Calculated properties

With optB86b-vdW, we obtain for a parallel bilayer of WGe2N4 midway between AbBcBbA BcCaCcB and AbBcBbA CaAbAaC stacking (sites lettered from the bottom, anions in capitals) (remark: not checked against measurements) an energy relative to AbBcBbA BcCaCcB stacking of 15.18 meV per unit cell and an interlayer distance between facing atomic planes of 2.969 Å. With r2SCAN+rVV10, we obtain for a bilayer of MoSiGeN4 (N-Si-N-Mo-N-Ge-N from the bottom) on WSi2N4 in AbBcBbA AbBcBbA stacking (sites lettered from the bottom, anions in capitals, strained to a common lattice) (remark: not checked against measurements) an energy relative to AbBcBbA BcCaCcB stacking of 67.16 meV per unit cell, an interlayer distance between facing atomic planes of 3.501 Å and an out-of-plane potential difference (top minus bottom, in vacuum) of -579.0 mV. With LDA, we obtain for a parallel bilayer of MoSi2N4 in AbBcBbA AbBcBbA stacking (at -4% biaxial strain, sites lettered from the bottom, anions in capitals) (remark: not checked against measurements) an energy relative to AbBcBbA BcCaCcB stacking of 30.05 meV per unit cell and an interlayer distance between facing atomic planes of 3.512 Å.